Simulation summary

MACE-MPA-0 (machine-learned potential) run on tetragonal ordered Zn0.5Cd0.5Te (space group I-42d, #122) finished: ΔH_f = -0.49 eV/atom